Formula & Space group & Case & Method & Computed direct band gap [eV] \\
\hline
Ba2MgS2Br2 & I4/mmm & +2% biaxial strain in the (100) plane & r²SCANh & 3.777 \\